[r2SCAN with half a core hole] non-crystalline Ga-Zn oxide of metal composition Ga:Zn = 1:2, O atom (of a hydroxyl; neighbours Zn at 2.01 Å (which has 4 O), Zn at 2.04 Å (4 O), Zn at 2.05 Å (4 O); H at 0.969 Å; 0.97 Å from the defect) at interstitial H (charge +1; as a hydroxyl; nearest metals Zn at 2.4 Å, Zn at 2.5 Å, Zn at 2.6 Å, Zn at 3.2 Å and Zn at 3.2 Å) (remark: such values missed their lab check; a learned potential made the glass): oxygen K-edge absorption threshold shift ΔE relative to the same atom in the absence of the defect = 2.45 eV, O K-edge NEXAFS centroid shift referenced to the same atom without the defect = 1.41 eV
[r2SCAN meta-GGA] polar o-HfO2 co-doped on the cation sublattice with Sr (6.25%) and W (6.25%), zero external stress, single Hf28Sr2W2O64 SQS cell, concerted ferroelectric switching by O migration across the cation layers via Pbcm (remark: not checked against measurements): ferroelectric switching barrier = 154.0 meV per formula unit, energy of the polarization-reversed state with respect to the starting state, for a fixed dopant arrangement = 1.4 meV per formula unit, spontaneous polarization Ps (half the switched charge along c) = 70.4 μC cm⁻²
[RPBE on r2SCAN geometries] InP (indium phosphide) [No. 216], In PKA, primary knock-on atom with 4 bonds to P, initial kinetic energy 15.7 eV, directed along [0.27 -0.77 1], 48° from head-on with a bonded neighbor, aimed 1.0 Å wide of the In atom 4.0 Å ahead, one 144-atom simulation at 0 K (remark: not checked against measurements): stored defect energy after relaxation = 4.85 eV
[r2SCAN+rVV10] β-Si3N4(10-10) functionalized with NH2 at 4.5/nm² and NH at 4.5/nm², band of the rock of CH3 bonded to N (the 2nd highest in wavenumber of 3 such; 3 modes per cell) at the reacting site after the step N-H* + Hf(NMe2)4 → N-Hf(NMe2)3* + HNMe2, cell area 1.3 nm² (remark: the product may have lower forms): portion of the band attributable to the stated motion = 76 %
[r2SCAN + T-matrix] MgO (magnesium oxide), aluminum replacing magnesium, net charge +1 e (remark: not checked against measurements; the defect's scattering is probably a little low; a charged defect's resonance can depend on the cell's size): frequency of the lowest phonon-scattering resonance, sharp or broad, determined from scattering phase shifts = 10 THz
[DD-r2SCAN] β-Ga2O3 [C2/m], Ti on Ga's site, on the Ga site with 6 O neighbours at a mean 2.00 Å, net spin 0 μB at charge +1 and 1 μB at charge 0: (+/0) charge transition level above the VBM = 3.99 eV, (+/0) charge transition level below the CBM = 1.55 eV
[r2SCAN+rVV10] Q³ α-cristobalite SiO2(101) surface (4.9 SiOH nm⁻²), band of the O-H stretch of hydrogen-bonded OH bonded to Ge (one mode per cell) at the reacting site after the step Ge-O-H* + HfCl4 → Ge-O-HfCl3* + HCl (earlier: GeCl4 binds at O-H and loses Cl as HCl, then H2O replaces the grafted group's Cl with OH, releasing HCl (three times)), cell area 1.6 nm² (remark: not checked against measurements; the product may have lower forms): IR intensity per cell with the field normal to the surface = 13 km/mol
[HSE06 hybrid DFT] GaN (gallium nitride), tin replacing gallium complexed with a vacancy on the nitrogen sublattice, lowest-energy configuration for each charge state (remark: not checked against measurements): change in defect formation energy at -1.5% volumetric strain under hydrostatic deformation, charge state +2, Fermi level at the VBM = 122 meV, change in defect formation energy at +1.5% volumetric strain under hydrostatic deformation, charge state +2, Fermi level at the VBM = -129 meV, strain-induced shift in formation energy under -2% in-plane biaxial strain on (001), q = +2, EF = E_VBM = 314 meV, strain-induced shift in formation energy under +2% in-plane biaxial strain on (001), q = +2, EF = E_VBM = -102 meV, formation enthalpy change of the defect in charge state +2 with uniaxial loading along [100] to -1% strain, preferred orientation, Fermi energy at the valence-band edge = 118 meV, formation enthalpy change of the defect in charge state +2 with uniaxial loading along [100] to +1% strain, preferred orientation, Fermi energy at the valence-band edge = -13 meV
[r2SCAN on r2SCAN+rVV10 geometries] H-covered Ru(0001) (θ = 1 ML, fcc sites), intact adsorbed SiCl2, surface concentration Γ = 0.99 nm⁻² (remark: a bond of the surface opens): Φ (with adsorbate) = 5.25 eV
[r2SCAN+rVV10] hydrogen-passivated Si(100)-2×1 surface with a single H on every dimer atom, C atom (in C5H12CuNO; bonded to 2 H, N and C) of the adsorbed product of the step Si-H* + Cu(dmap)2 → Si-Cu(dmap)* + Hdmap (dmap = 1-dimethylamino-2-propoxo), surface concentration Γ = 0.85 nm⁻² (remark: the product may have lower forms): d_min(C–H) = 1.09 Å, longest C–H bond length = 1.10 Å, length of the C–N bond = 1.48 Å, C–C bond length = 1.53 Å, perpendicular height above the outermost heavy atom of the adsorbate-free substrate = 3.7 Å
[ωB97M-V without VV10//ωB97X-D3(BJ)] gaseous CoCp(CO)(SMe2), name: carbonyl(cyclopentadienyl)(dimethyl sulfide)cobalt (remark: a ground state's spin is unsure): permanent electric dipole moment = 2.84 D
[r2SCAN+rVV10] vacuum-separated Hf0.5Zr0.5O2 (001) slab containing 6 cation layers and constructed from the monoclinic structure (space group P21/c), Hf and Zr planes in alternation, 2×1 cell, bare slab, 1 Ca substituted for Hf and 1 O vacancy per 53 Å² cell, dopants in the surface cation layer of the pre-doping lower-vacuum-level face (remark: this method missed its lab check): E(Ca at site) − E(Ca at mid-film), negative if favorable = -2.021 eV per Ca